Calculated properties

The ligand transfer F* + SiHCl(CH3)2 → Cl* + SiHF(CH3)2, which hands Cl to a top Sc atom (originally bonded to 5 F) on ScF3(100) at its fivefold site (1.62 nm² cell) was studied in transition-state theory on HSE06-D3(BJ)//r²SCAN+rVV10 (remark: r2SCAN+rVV10 missed its lab check on barriers; a lower path may exist), where its log10 of the rate of crossing the barrier in s⁻¹ (from the gas at 1 Torr, per free site, 150 °C) equals 2.1, its log10 of the rate of crossing the barrier in s⁻¹ (from the gas at 1 Torr, per free site, 250 °C) equals 1.6, its log10 of the rate of crossing the barrier in s⁻¹ (from the gas at 1 Torr, per free site, 350 °C) equals 1.3, its log10 of the rate constant of crossing the barrier in s⁻¹ (from the adsorbed state, 150 °C) equals 3.4, its log10 of the rate constant of crossing the barrier in s⁻¹ (from the adsorbed state, 250 °C) equals 5.0 and its log10 of the rate constant of crossing the barrier in s⁻¹ (from the adsorbed state, 350 °C) equals 6.1.
The etch step Cl2(g) → Cl (on a further Br) + Cl (on a further Ge), with the surface's Ge-Br parted, which frees BrCl (the first reaction of Cl2 near the Ge-Ge back bond of (*Ge)3GeBr) on (111) surface of germanium with one Br atop every top-layer Ge atom (surface unit cell of 1.25 nm²) was studied in transition-state theory on RPBE//r²SCAN+rVV10 (remark: r2SCAN+rVV10 missed its lab check on barriers; another bond may react more easily), where its log10 of the rate of crossing the barrier in s⁻¹ (from the gas at 1 Torr, per free site, 25 °C) equals -38.5, its log10 of the rate of crossing the barrier in s⁻¹ (from the gas at 1 Torr, per free site, 250 °C) equals -20.7 and its log10 of the rate of crossing the barrier in s⁻¹ (from the gas at 1 Torr, per free site, 600 °C) equals -11.1.
Within transition-state theory on rev-vdW-DF2//r²SCAN+rVV10, the reaction O-W(NtBu)2(NMe2)* + H2O → O-W(NtBu)2(OH)* + HNMe2 (co-reactant's ligand exchange; following O-H* + W(NtBu)2(NMe2)2 → O-W(NtBu)2(NMe2)* + HNMe2; the grafted W is bonded to two O of the surface) on hydroxylated monoclinic HfO2(-111), with 2.3 terminal OH and 2.3 bridging OH per nm² (1.31 nm² cell) (remark: r2SCAN+rVV10 missed its lab check on barriers; a higher saddle may lie on the way; the barrier may be largely the molecule's release from another site) is found to have a log10 of the rate of crossing the barrier in s⁻¹ (from the gas at 1 Torr, per free site, 300 °C) of -4.4, a log10 of the rate of crossing the barrier in s⁻¹ (from the gas at 1 Torr, per free site, 400 °C) of -3.2, a log10 of the rate constant of crossing the barrier in s⁻¹ (from the adsorbed state, 100 °C) of -11.8, a log10 of the rate constant of crossing the barrier in s⁻¹ (from the adsorbed state, 200 °C) of -6.3, a log10 of the rate constant of crossing the barrier in s⁻¹ (from the adsorbed state, 300 °C) of -2.7 and a log10 of the rate constant of crossing the barrier in s⁻¹ (from the adsorbed state, 400 °C) of -0.2.
The reaction O-Co(C5H5)* + H2O → O-Co(OH)* + CpH (co-reactant's ligand exchange; following O-H* + CoCp2 → O-Co(C5H5)* + CpH; the grafted Co is bonded to one O and two OH of the surface) on hydroxyl-terminated α-Al2O3(0001), 15.3 bridging OH per nm² (surface cell area 1.37 nm²) was studied in transition-state theory on rev-vdW-DF2//r²SCAN+rVV10 (remark: r2SCAN+rVV10 missed its lab check on barriers; a higher saddle may lie on the way; the products lie above the transition state; the reference surface isn't in its lowest form; the reference surface relaxed to a lower form; the surface rearranged as it relaxed), where its log10 of the rate of crossing the barrier in s⁻¹ (from the gas at 1 Torr, per free site, 100 °C) equals -5.0, its log10 of the rate of crossing the barrier in s⁻¹ (from the gas at 1 Torr, per free site, 200 °C) equals -3.5, its log10 of the rate of crossing the barrier in s⁻¹ (from the gas at 1 Torr, per free site, 300 °C) equals -2.5, its log10 of the rate of crossing the barrier in s⁻¹ (from the gas at 1 Torr, per free site, 400 °C) equals -1.8, its log10 of the rate constant of crossing the barrier in s⁻¹ (from the adsorbed state, 100 °C) equals -2.4 and its log10 of the rate constant of crossing the barrier in s⁻¹ (from the adsorbed state, 200 °C) equals 0.7.
The ligand transfer F* + AlCl(CH3)2 → Cl* + AlF(CH3)2, which hands Cl to a top Si atom (originally bonded to 3 N and 1 F) on β-Si3N4(0001) (θ_F = 6.0 nm⁻², θ_NH = 6.0 nm⁻²) (surface unit cell of 1.50 nm²) was studied in transition-state theory on RPBE//r²SCAN+rVV10 (remark: r2SCAN+rVV10 missed its lab check on barriers; a higher saddle may lie on the way), where its log10 of the rate of crossing the barrier in s⁻¹ (from the gas at 1 Torr, per free site, 150 °C) equals -21.0, its log10 of the rate of crossing the barrier in s⁻¹ (from the gas at 1 Torr, per free site, 250 °C) equals -17.1 and its log10 of the rate of crossing the barrier in s⁻¹ (from the gas at 1 Torr, per free site, 350 °C) equals -14.4.
Within transition-state theory on rev-vdW-DF2//r²SCAN+rVV10, the etch step CF3(g) → CF3 (on the site's neighbour Si), with none of the surface's bonds parted (the first reaction of CF3• near the Si-Si back bond of (*Si)2(*SiF)SiF) on dimerized Si(100)-(2×1) with one terminal Si-F bond per dimer atom (1.18 nm² supercell) (remark: r2SCAN+rVV10 missed its lab check on barriers; another bond may react more easily; semilocal DFT tends to lower or remove radicals' barriers) is found to have a log10 of the rate of crossing the barrier in s⁻¹ (from the gas at 1 Torr, per free site, 25 °C) of -1.4, a log10 of the rate of crossing the barrier in s⁻¹ (from the gas at 1 Torr, per free site, 250 °C) of -0.3, a log10 of the rate of crossing the barrier in s⁻¹ (from the gas at 1 Torr, per free site, 600 °C) of 0.5, a log10 of the rate constant of crossing the barrier in s⁻¹ (from the adsorbed state, 25 °C) of 6.5 and a log10 of the rate constant of crossing the barrier in s⁻¹ (from the adsorbed state, 250 °C) of 8.7.
The ligand transfer F* + SiCl(CH3)3 → Cl* + SiF(CH3)3, which hands Cl to a top Si atom (originally bonded to 3 O and 1 F) on amorphous SiO2 with 4.1 F/nm² (surface unit cell of 1.45 nm²) was studied in transition-state theory on r²SCAN+rVV10 (remark: this method missed its lab check on barriers; one patch of a glass that a learned potential made; the surface is metastable, as it has a lower form), where its log10 of the rate of crossing the barrier in s⁻¹ (from the gas at 1 Torr, per free site, 150 °C) equals -16.7, its log10 of the rate of crossing the barrier in s⁻¹ (from the gas at 1 Torr, per free site, 250 °C) equals -13.5, its log10 of the rate of crossing the barrier in s⁻¹ (from the gas at 1 Torr, per free site, 350 °C) equals -11.3, its log10 of the rate constant of crossing the barrier in s⁻¹ (from the adsorbed state, 150 °C) equals -9.5, its log10 of the rate constant of crossing the barrier in s⁻¹ (from the adsorbed state, 250 °C) equals -5.5 and its log10 of the rate constant of crossing the barrier in s⁻¹ (from the adsorbed state, 350 °C) equals -2.8.
Within transition-state theory on rev-vdW-DF2//r²SCAN+rVV10, the reaction NH2(g) + H* → NH3(g) (abstraction by a radical) at a surface C atom on H-covered 2×1 reconstruction of diamond(001) (surface cell area 1.01 nm²) (remark: r2SCAN+rVV10 missed its lab check on barriers) is found to have a log10 of the rate of crossing the barrier in s⁻¹ (from the gas at 1 Torr, per free site, 700 °C) of 4.3, a log10 of the rate of crossing the barrier in s⁻¹ (from the gas at 1 Torr, per free site, 900 °C) of 4.3 and a log10 of the rate of crossing the barrier in s⁻¹ (from the gas at 1 Torr, per free site, 1100 °C) of 4.3.
Within transition-state theory on r²SCAN+rVV10, the etch step F2(g) → F (near the surface, with no covalent bond to it) + F (on 1 Mo) (F2 breaking its F-F bond) on bare alpha-MoO3(010) (surface unit cell of 1.29 nm²) (remark: not checked against measurements; the slab may be too thin) is found to have a log10 of the rate of crossing the barrier in s⁻¹ (from the gas at 1 Torr, per free site, 25 °C) of -7.7, a log10 of the rate of crossing the barrier in s⁻¹ (from the gas at 1 Torr, per free site, 250 °C) of -3.3, a log10 of the rate of crossing the barrier in s⁻¹ (from the gas at 1 Torr, per free site, 600 °C) of -0.9 and a log10 of the rate constant of crossing the barrier in s⁻¹ (from the adsorbed state, 25 °C) of -0.7.
The reaction SiCl3CH3(g) → SiCl2CH3* + Cl* (dissociative adsorption; SiCl2CH3 goes to the C atom and Cl to the Si atom) at two bonded surface atoms (bare Si and bare C) on (11-20) surface of 4H-SiC with H adsorbed on the remaining sites (1.07 nm² surface cell) was studied in transition-state theory on RPBE//r²SCAN+rVV10 (remark: r2SCAN+rVV10 missed its lab check on barriers), where its log10 of the rate of crossing the barrier in s⁻¹ (from the gas at 1 Torr, per free site, 1100 °C) equals -3.8, its log10 of the rate of crossing the barrier in s⁻¹ (from the gas at 1 Torr, per free site, 1350 °C) equals -3.1 and its log10 of the rate of crossing the barrier in s⁻¹ (from the gas at 1 Torr, per free site, 1600 °C) equals -2.5.
Within transition-state theory on rev-vdW-DF2//r²SCAN+rVV10, the reaction AsH3(g) + CH3* → AsH2* + CH4(g) (exchange with a surface group; the molecule's H atom bonds to the surface group's C atom, and the rest of the molecule stays on the surface) at a surface In atom on otherwise adsorbate-free InAs(110) surface (H on an adjacent As, 1.57 nm² surface cell) (remark: not checked against measurements) is found to have a log10 of the rate of crossing the barrier in s⁻¹ (from the gas at 1 Torr, per free site, 400 °C) of -1.4, a log10 of the rate of crossing the barrier in s⁻¹ (from the gas at 1 Torr, per free site, 550 °C) of -0.8, a log10 of the rate of crossing the barrier in s⁻¹ (from the gas at 1 Torr, per free site, 700 °C) of -0.3, a log10 of the rate constant of crossing the barrier in s⁻¹ (from the adsorbed state, 400 °C) of 5.2, a log10 of the rate constant of crossing the barrier in s⁻¹ (from the adsorbed state, 550 °C) of 6.3 and a log10 of the rate constant of crossing the barrier in s⁻¹ (from the adsorbed state, 700 °C) of 7.1.
The reaction NH2(g) + H* → NH3(g) (abstraction by a radical) at a surface N atom on H-passivated InN(000-1) (H-covered to 0.75 monolayer, 1.30 nm² periodic surface cell) was studied in transition-state theory on HSE06-D3(BJ)//r²SCAN+rVV10 (remark: r2SCAN+rVV10 missed its lab check on barriers; the barrier may be largely the molecule's release from another site), where its log10 of the rate of crossing the barrier in s⁻¹ (from the gas at 1 Torr, per free site, 400 °C) equals 3.1, its log10 of the rate of crossing the barrier in s⁻¹ (from the gas at 1 Torr, per free site, 550 °C) equals 3.2, its log10 of the rate of crossing the barrier in s⁻¹ (from the gas at 1 Torr, per free site, 700 °C) equals 3.3, its log10 of the rate constant of crossing the barrier in s⁻¹ (from the adsorbed state, 400 °C) equals 9.8, its log10 of the rate constant of crossing the barrier in s⁻¹ (from the adsorbed state, 550 °C) equals 10.4 and its log10 of the rate constant of crossing the barrier in s⁻¹ (from the adsorbed state, 700 °C) equals 10.9.
The etch step NF3(g) → F (on 2 Zn) + NF2 (on 1 O) (NF3 breaking its N-F bond) on bare a-InGaZnO4 (1.16 nm² supercell) was studied in transition-state theory on r²SCAN+rVV10 (remark: not checked against measurements; one patch of a glass that a learned potential made), where its log10 of the rate of crossing the barrier in s⁻¹ (from the gas at 1 Torr, per free site, 250 °C) equals 3.8, its log10 of the rate of crossing the barrier in s⁻¹ (from the gas at 1 Torr, per free site, 600 °C) equals 3.2, its log10 of the rate constant of crossing the barrier in s⁻¹ (from the adsorbed state, 25 °C) equals 8.8, its log10 of the rate constant of crossing the barrier in s⁻¹ (from the adsorbed state, 250 °C) equals 10.3 and its log10 of the rate constant of crossing the barrier in s⁻¹ (from the adsorbed state, 600 °C) equals 11.2.
Within transition-state theory on ωB97M-V//r²SCAN+rVV10, the reaction H2(g) + Cl* → H* + HCl(g) (exchange with a surface group; the molecule's H atom bonds to the surface group's Cl atom, and the rest of the molecule stays on the surface) at a surface Ga atom on otherwise adsorbate-free GaSb(110) surface (H on an adjacent Sb, 1.58 nm² surface cell) (remark: not checked against measurements; the products lie above the transition state) is found to have a log10 of the rate of crossing the barrier in s⁻¹ (from the gas at 1 Torr, per free site, 400 °C) of -3.7, a log10 of the rate of crossing the barrier in s⁻¹ (from the gas at 1 Torr, per free site, 550 °C) of -2.4 and a log10 of the rate of crossing the barrier in s⁻¹ (from the gas at 1 Torr, per free site, 700 °C) of -1.5.
Within transition-state theory on RPBE//r²SCAN+rVV10, the etch step CCl4(g) → CCl3 (near the surface, with no covalent bond to it) + Cl (on 1 Sn), where the CCl3 is held as a cation (CCl4 breaking its C-Cl bond) on clean rutile-type SnO2(110) (1.29 nm² supercell) (remark: not checked against measurements; sensitive to the slab's thickness) is found to have a log10 of the rate of crossing the barrier in s⁻¹ (from the gas at 1 Torr, per free site, 250 °C) of -5.0 and a log10 of the rate of crossing the barrier in s⁻¹ (from the gas at 1 Torr, per free site, 600 °C) of -2.2.
Within transition-state theory on HSE06-D3(BJ)//r²SCAN+rVV10, the reaction O-ZrCl3* + H2O → O-ZrCl2(OH)* + HCl (co-reactant's ligand exchange; following O-H* + ZrCl4 → O-ZrCl3* + HCl; the grafted Zr is bonded to one O and two OH of the surface) on hexagonal La2O3(0001) hydroxylated to 10.0 OH/nm² (surface cell area 1.20 nm²) (remark: r2SCAN+rVV10 missed its lab check on barriers; the barrier may be largely the molecule's release from another site; the products lie above the transition state) is found to have a log10 of the rate of crossing the barrier in s⁻¹ (from the gas at 1 Torr, per free site, 200 °C) of 1.3, a log10 of the rate of crossing the barrier in s⁻¹ (from the gas at 1 Torr, per free site, 300 °C) of 1.7, a log10 of the rate of crossing the barrier in s⁻¹ (from the gas at 1 Torr, per free site, 400 °C) of 1.9, a log10 of the rate constant of crossing the barrier in s⁻¹ (from the adsorbed state, 100 °C) of -0.3, a log10 of the rate constant of crossing the barrier in s⁻¹ (from the adsorbed state, 200 °C) of 2.8 and a log10 of the rate constant of crossing the barrier in s⁻¹ (from the adsorbed state, 300 °C) of 4.7.
Within transition-state theory on RPBE//r²SCAN+rVV10, the reaction NH2* + MeOH → OMe* + NH3 (surface group's replacement) on (10-10)-oriented GaN functionalized with a single NH2 at every surface Ga site and a single H at every surface N site (0.99 nm² surface cell) (remark: not checked against measurements) is found to have a log10 of the rate of crossing the barrier in s⁻¹ (from the gas at 1 Torr, per free site, 100 °C) of -14.7, a log10 of the rate of crossing the barrier in s⁻¹ (from the gas at 1 Torr, per free site, 200 °C) of -11.4, a log10 of the rate of crossing the barrier in s⁻¹ (from the gas at 1 Torr, per free site, 300 °C) of -9.2 and a log10 of the rate of crossing the barrier in s⁻¹ (from the gas at 1 Torr, per free site, 400 °C) of -7.7.
The ligand transfer Cl* + HCOOH → HCOO* + HCl, which hands HCOO to the added Co atom (originally bonded to 4 Cl) on CoCl2(10-14) with an extra CoCl2 formula unit (surface unit cell of 1.49 nm²) was studied in transition-state theory on rev-vdW-DF2//r²SCAN+rVV10 (remark: r2SCAN+rVV10 missed its lab check on barriers; a lower path may exist; the products lie above the transition state; the saddle may be that of another motion), where its log10 of the rate of crossing the barrier in s⁻¹ (from the gas at 1 Torr, per free site, 250 °C) equals 1.7, its log10 of the rate of crossing the barrier in s⁻¹ (from the gas at 1 Torr, per free site, 350 °C) equals 1.7, its log10 of the rate constant of crossing the barrier in s⁻¹ (from the adsorbed state, 150 °C) equals 1.8, its log10 of the rate constant of crossing the barrier in s⁻¹ (from the adsorbed state, 250 °C) equals 4.1 and its log10 of the rate constant of crossing the barrier in s⁻¹ (from the adsorbed state, 350 °C) equals 5.6.
Within transition-state theory on ωB97M-V//r²SCAN+rVV10, the ligand transfer O* + POCl3 → O-POCl2* + Cl*, which hands Cl to a top Mg atom (originally bonded to 5 O) on bare (100) facet of MgO (surface unit cell of 1.41 nm²) (remark: not checked against measurements; a lower path may exist) is found to have a log10 of the rate of crossing the barrier in s⁻¹ (from the gas at 1 Torr, per free site, 250 °C) of 3.6, a log10 of the rate of crossing the barrier in s⁻¹ (from the gas at 1 Torr, per free site, 350 °C) of 3.2, a log10 of the rate constant of crossing the barrier in s⁻¹ (from the start of the path, 150 °C) of 7.6, a log10 of the rate constant of crossing the barrier in s⁻¹ (from the start of the path, 250 °C) of 8.5 and a log10 of the rate constant of crossing the barrier in s⁻¹ (from the start of the path, 350 °C) of 9.1.
Within transition-state theory on RPBE//r²SCAN+rVV10, the reaction O-Zr(C5H5)(NMe2)2* + H2O → O-Zr(C5H5)(NMe2)(OH)* + HNMe2 (co-reactant's ligand exchange; following O-H* + ZrCp(NMe2)3 → O-Zr(C5H5)(NMe2)2* + HNMe2; the grafted Zr is bonded to two O and one OH of the surface) on hydroxylated ZrO2(001) of the monoclinic phase, with 7.5 bridging OH groups per nm² (1.07 nm² surface cell) (remark: r2SCAN+rVV10 missed its lab check on barriers; a higher saddle may lie on the way; the barrier may be largely the molecule's release from another site) is found to have a log10 of the rate of crossing the barrier in s⁻¹ (from the gas at 1 Torr, per free site, 100 °C) of -8.6, a log10 of the rate of crossing the barrier in s⁻¹ (from the gas at 1 Torr, per free site, 200 °C) of -6.4, a log10 of the rate of crossing the barrier in s⁻¹ (from the gas at 1 Torr, per free site, 300 °C) of -5.0 and a log10 of the rate of crossing the barrier in s⁻¹ (from the gas at 1 Torr, per free site, 400 °C) of -3.9.